## orthorhombic CsP₅ (010) surface [Pmc2₁]
the study of adsorption in HSE06+D4 (starting from r2SCAN+rVV10's structures) results
energy of adsorption of CO from the D4-corrected HSE06 hybrid functional: -0.20 eV

## monoclinic Zr₂S₃ [C2/m]
DFT (r2SCAN) results
mass density: 4.51 g cm⁻³
formation energy with respect to competing phases: -12 meV/atom
cohesive energy (E_coh): 5.92 eV per atom
D(EF): 0.47 per eV per atom
observed: Zr2S3 (cubic): density 4.29 g/cm³ (theoretical density)